G0W0@ωB97X-D3(BJ)//ωB97X-D3(BJ) predicts that gaseous RhCp(vtms)(CO) (name: carbonyl(cyclopentadienyl)(vinyltrimethylsilane)rhodium) (remark: not checked against measurements) has a binding energy of occupied level 31 (counted from the highest, with levels of like energy grouped) of 34.1 eV. G0W0@ωB97X-D3(BJ)//ωB97X-D3(BJ) predicts that gaseous Ir(thd)(CO)2 (name: dicarbonyl(2,2,6,6-tetramethyl-3,5-heptanedionato)iridium) (remark: not checked against measurements) has a binding energy of occupied level 31 (counted from the highest, with levels of like energy grouped) of 19.8 eV, a binding energy of occupied level 32 (counted from the highest, with levels of like energy grouped) of 21.2 eV, a binding energy of occupied level 33 (counted from the highest, with levels of like energy grouped) of 22.5 eV, a binding energy of occupied level 34 (counted from the highest, with levels of like energy grouped) of 23.9 eV, a binding energy of occupied level 35 (counted from the highest, with levels of like energy grouped) of 26.0 eV and a binding energy of occupied level 36 (counted from the highest, with levels of like energy grouped) of 31.8 eV.